First-principles data

According to r2SCAN meta-GGA, GdNaCl₄ (#2) (remark: the magnetic order is undecided) has a magnetization M of 1.2 μ_B/atom.

At the r2SCAN meta-GGA level, AlK₃O₃ (#12) shows a magnetization M of 0.0 μ_B/atom.